Simulation summary

When tetrakis(dimethylamido)molybdenum adsorbed on a full inhibitor layer of (dimethylamino)trimethylsilane (bound by SiMe3(NMe2) + H* → SiC3H9* + C2H7N; 2.7 per nm²) on OH-terminated amorphous Al2O3 (7.2 OH nm⁻²) (1.11 nm² periodic slab model) is calculated with transition-state theory on optB88-vdW//r2SCAN+rVV10 (remark: not checked against measurements; one patch of a glass that a learned potential made; the slab has a lower form; with estimated vibrations), the log10 of the rate coefficient for molecular desorption in s⁻¹ at 150 °C is 8.7, the log10 of the rate coefficient for molecular desorption in s⁻¹ at 250 °C is 10.6 and the log10 of the rate coefficient for molecular desorption in s⁻¹ at 350 °C is 11.9.

We ran HSE06 on C on Se's site beside a vacancy of Se in the same plane in free-standing monolayer 2H-WSe2 (remark: a lower bound, as the guest's own compounds aren't counted; not checked against measurements) and found that its formation energy for q = 0, W-rich, with μ_C set by graphite is 4.32 eV and its formation energy for q = 0, Se-rich, with μ_C set by graphite is 6.26 eV.

We ran r2SCAN on r2SCAN+rVV10 geometries on a freestanding (001)-oriented ZrO2 thin film 6 cation layers thick, cut from the ferroelectric orthorhombic Pca2_1 phase (polar axis: c, cell area: 27 Å², H2O uptake: 1 per face per cell, face labels: as-cut polarization) (remark: not checked against measurements) and found that its parent bulk phase energy with the monoclinic (P21/c) bulk set to zero is 50.0 meV per cation.

We ran harmonic transition-state theory on r2SCAN+rVV10//rev-vdW-DF2 on the CCH2CH2CHCCH2CHC + O → CCH2CH2CCCH2CHC + OH reaction with all species adsorbed on Ir(211) (remark: the same calculation in rev-vdW-DF2 missed its lab check on barriers) and found that its log₁₀(k1/s⁻¹), forward step, per site with θ = 1 for each adsorbed reactant, T = 200 °C is -1.1, its log₁₀(k1/s⁻¹), forward step, per site with θ = 1 for each adsorbed reactant, T = 300 °C is 1.4, its log₁₀(k1/s⁻¹), forward step, per site with θ = 1 for each adsorbed reactant, T = 400 °C is 3.2 and its log10 of the backward rate constant in site⁻¹ s⁻¹ at 300 °C and unit coverages is -2.9.

When electron-induced heterolytic cleavage of gas-phase FeCl into the Fe cation and the Cl anion is calculated with PBE0-D3(BJ)//ωB97X-D3(BJ) (remark: not checked against measurements; a ground state's spin is unsure), the thermodynamic energy threshold E_thr at 0 K is 7.83 eV.

We ran RPBE on migration of the aluminum self-interstitial along the Σ3 (111) symmetric grain boundary ([1-10] tilt axis) in CsCl-type NiAl (remark: not checked against measurements; the defect's lowest form includes an antisite, and might come apart) and found that its defect segregation energy with respect to bulk NiAl (negative = bound) is -3.82 eV.

When an O atom (bonded to 1 In and 2 Ga; 2.45 Å from the defect) at an O vacancy (charge +2; the missing O was bonded to 2 In and 1 Ga; nearest metals Ga at 2.0 Å, Ga at 2.4 Å, In at 2.4 Å, In at 3.0 Å and Ga at 3.0 Å) in amorphous indium gallium zinc oxide with an atomic ratio of In:Ga:Zn = 1:3:2 is calculated with r2SCAN (remark: not checked against measurements; a learned potential made the glass; includes a lasting rearrangement of the glass; without the cell's charged background, about 0.2 eV higher per unit of positive charge; with the core hole its sign may differ), the initial-state O 1s core-level shift (CLS) from the mean O binding energy in the defect-free film is 0.50 eV and the initial-state ΔBE(O 1s) vs. the same atom without the defect is 0.45 eV.

We ran r2SCAN+rVV10 on the etch step (*O)3Si(OCH3) + HCl(g) → (*O)3SiCl + CH3OH(g) (HCl replacing OCH3) on single-silanol-terminated (101) surface of α-cristobalite SiO2 with a hydroxyl density of 4.9 nm⁻² (lateral cell size: 1.63 nm²) and found that its vacuum-aligned HOMO level of the starting slab is -7.68 eV, its lowest unoccupied level of the slab relative to the vacuum level before reaction is -1.42 eV, its highest occupied eigenvalue of the reacted slab, referenced to the vacuum level, with no gas-phase products present is -8.24 eV and its lowest unoccupied eigenvalue of the reacted slab, referenced to the vacuum level, with no gas-phase products present is -1.59 eV.

When rock salt GaN with Dy on 8.33% of the cation sites (stress-free, one quasi-random Ga44Dy4N48 cell) is calculated with LDA (remark: the same calculation in r2SCAN+rVV10 missed its lab check), the energy relative to the wurtzite phase is 732.4 meV per formula unit.

We ran r2SCAN with HSE06 band edges on the Si_Al defect in monoclinic ordered Sc0.125Al0.875N (space group Cm, No. 8) (chemically ordered alloy, 4b position with a first shell of 4 N at a mean radius of 1.89 Å, each μ fixed at its elemental-phase value) (remark: not checked against measurements) and found that its defect formation enthalpy with the Fermi energy at midgap is 0.45 eV and its lowest-formation-energy charge state at midgap is 1 e.

When the etch step (*Ge)3GeF + HF(g) + H2O(g) → (*Ge)2GeF2 + *GeH + H2O(g) (HF breaking the Ge-Ge back bond, with H2O as the proton's relay) on hydrogen-terminated germanium (111) with one Ge-H bond per top-layer atom (lateral cell size: 1.25 nm²) is calculated with HSE06-D3(BJ)//r2SCAN+rVV10 with a ωB97M-V cluster correction (remark: not checked against measurements), the pre-reaction coadsorption energy of the two molecules (negative values indicate binding) is -0.87 eV, the reaction energy from separated reactants to separated products is 0.33 eV, the reaction energy from separated reactants to adsorbed products is 0.04 eV and the desorption energy E_des of the volatile product is 0.28 eV.

When the layered Ruddlesden-Popper perovskite Ca3Zr2O7 ((001) film at 0% biaxial strain, space group Cmc21, the ideal Ruddlesden-Popper cell's axes a ≤ b) is calculated with PBEsol on r2SCAN+rVV10 geometries (remark: not checked against measurements), the ⟨Z*aa⟩ of Ca is 2.37 e, the average Born dynamical charge of Ca along b is 2.37 e, the avg. Ca Born effective charge (BEC, cc component) is 2.49 e, the ⟨Z*aa⟩ of Zr is 5.76 e, the average Born dynamical charge of Zr along b is 5.76 e and the avg. Zr Born effective charge (BEC, cc component) is 5.20 e.